Compound & Space group & Theory & Result \\
\hline
silver indium telluride AgIn$_{5}$Te$_{8}$ & C2, No. 5 & r2SCAN+rVV10 & shortest In–Te bond length 2.76 angstrom; shortest Ag–Te bond length 2.77 angstrom \\
calcium lanthanum palladium germanide CaLaPd$_{4}$Ge$_{2}$ & P$\bar{6}$m2, No. 187 & r²SCAN & ρλ product along the least favorable axis 45.1 ×10⁻¹⁶ Ω m² \\